Calculated properties

[DFT-r2SCAN] YTl₂BiS₄ in #10, Pb incorporated on the Bi sublattice (PbBi), substitution level 1/4: energy of substitution = 0.4 eV